Simulation summary

PBEsol+DMFT predicts that Mn2Rh3Ge (space group P63/mmc) (on the lattice of Mn2Co3Ge) has a calculated bandgap energy of 0.0 eV.
HSE gives Al4CuPtCaSr (space group C2, no. 5) (ordered C2 structure) a calculated bandgap energy of 0.0 eV.
HSE06@PBE predicts that Ge2SiN4 (space group Fd-3m) (-2.25% biaxial strain in the (001) plane, other dimensions held) has a calculated bandgap energy of 3.0 eV.
HSE06+D3(BJ) gives Sb4Se3 (space group R-3m) a calculated bandgap energy of 0.0 eV.
r²SCAN+D3(BJ) predicts that C30H18 (space group C2/c) (at 8 GPa) has a calculated bandgap energy of 0.8 eV.
rVV10 gives Re2Mo2S3Te5 (space group P3m1, no. 156) (under an applied pressure of 0.5 GPa) a calculated bandgap energy of 0.0 eV.
HSE gives the Ru-Ni-Al compound Ru2NiAl3 (space group P4/mmm, no. 123) a calculated bandgap energy of 0.0 eV.
r²SCAN+D3(BJ) predicts that C28H12F4N4O2S2 (space group P-1, no. 2) (under an applied pressure of 2 GPa) (remark: doubtful: the cell isn't fully relaxed) has a calculated bandgap energy of 0.4 eV.
vdW-DF3-opt2 predicts that Bi2Sb2O3 (space group R-3m, no. 166) has a calculated bandgap energy of 0.0 eV.
DD-r²SCANH predicts that indium selenide bromide (space group P6_3mc, no. 186) has a calculated bandgap energy of 3.1 eV.
HSE predicts that the Mo-Pt-Al compound MoPtAl (space group Cmmm, no. 65) has a calculated bandgap energy of 0.0 eV.
HSE12s gives Pb4CdSnS6 (lead cadmium tin sulfide) (space group P2/m, no. 10) a calculated bandgap energy of 0.3 eV.
HSE06+D3 predicts that C2H6Se6 (space group P2_1/c, no. 14) (ε = -1.5% along [010], all other strain components zero) has a calculated bandgap energy of 1.3 eV.
HSE gives the Ta-Cr-Mo compound Ta2CrMo (space group P4/mmm, no. 123) a calculated bandgap energy of 0.0 eV.
HSE06@PBE gives a 2D sheet of SnGeS3 (both in-plane lattice constants changed by +3%) a calculated bandgap energy of 2.8 eV.
r²SCAN-L predicts that the Pt-Co-Ni-Al compound Pt2CoNiAl6 (space group Pm, no. 6) (under biaxial strain of +1.5% in the (001) plane) has a calculated bandgap energy of 0.0 eV.